1. Pd-In-Sn compound Pd3In3Sn2 (R3m), at p = 4 GPa: PBE volume per atom 21.3 Å³/atom